Computed values

At the r2SCAN meta-GGA level, trigonal GeTe₃I₂ (P-3m1) shows a mh* along the heaviest direction of 4.89 mₑ, a splitting between the top two valence bands at the VBM of 0.48 eV, a smallest splitting between the lowest and next conduction bands near the conduction band minimum of 0.25 eV, a smallest energy separation to the next band among states near the valence band maximum of 0.38 eV and an average in-plane hole effective mass (r2SCAN) of 0.56 mₑ.
According to r2SCAN+rVV10, trigonal Sr(OH)₂ (P-3m1) has a mh* along the heaviest direction of 2.39 mₑ, a splitting between the top two valence bands at the VBM of 0.88 eV, a smallest splitting between the lowest and next conduction bands near the conduction band minimum of 3.53 eV, a smallest energy separation to the next band among states near the valence band maximum of 0.00 eV and an average in-plane mh* of 1.85 mₑ.
At the r2SCAN+rVV10 level, orthorhombic ordered In₀.₂₅Ga₀.₇₅As₀.₂₅P₀.₇₅ (Amm2) shows a mh* along the heaviest direction of 2.24 mₑ, a splitting between the top two valence bands at the VBM of 0.25 eV, a smallest splitting between the lowest and next conduction bands near the conduction band minimum of 0.30 eV, a smallest energy separation to the next band among states near the valence band maximum of 0.18 eV, a magnitude of the exchange splitting of the conduction band edge of 0.00 eV and a magnitude of the exchange splitting of the valence band edge of 0.00 eV.
At the r2SCAN+rVV10 level, RbAgTe (P4/nmm) (remark: or more) shows a mh* along the heaviest direction of 50 mₑ.
According to r2SCAN meta-GGA, hexagonal ordered In₀.₅Ga₀.₅Se₀.₅S₀.₅ (P6₃mc) has a mh* along the heaviest direction of 1.88 mₑ, a splitting between the top two valence bands at the VBM of 1.25 eV, a smallest splitting between the lowest and next conduction bands near the conduction band minimum of 0.76 eV, a smallest energy separation to the next band among states near the valence band maximum of 1.03 eV and an average in-plane electron effective mass (r2SCAN) of 0.17 mₑ.
At the r2SCAN meta-GGA level, orthorhombic Ta₂Ni₃S₈ (Pbam) shows a mh* along the heaviest direction of 3.01 mₑ, a splitting between the top two valence bands at the VBM of 0.00 eV, a smallest splitting between the lowest and next conduction bands near the conduction band minimum of 0.00 eV, a smallest energy separation to the next band among states near the valence band maximum of 0.00 eV, a magnitude of the exchange splitting of the conduction band edge of 0.00 eV and a magnitude of the exchange splitting of the valence band edge of 0.00 eV.
At the r2SCAN meta-GGA level, tetragonal Ba₄Sb₂O (I4mm) shows a mh* along the heaviest direction of 2.83 mₑ, a splitting between the top two valence bands at the VBM of 0.00 eV, a smallest splitting between the lowest and next conduction bands near the conduction band minimum of 0.30 eV, a smallest energy separation to the next band among states near the valence band maximum of 0.00 eV, a magnitude of the exchange splitting of the conduction band edge of 0.00 eV and a magnitude of the exchange splitting of the valence band edge of 0.00 eV.
At the r2SCAN+rVV10 level, tetragonal AuI (I4₁/amd) shows a mh* along the heaviest direction of 0.79 mₑ, a splitting between the top two valence bands at the VBM of 0.00 eV, a smallest splitting between the lowest and next conduction bands near the conduction band minimum of 0.61 eV, a smallest energy separation to the next band among states near the valence band maximum of 0.00 eV, a maximum electron or hole effective mass over all directions of 0.79 mₑ and a larger of the electron and hole density-of-states effective masses of 1.23 mₑ.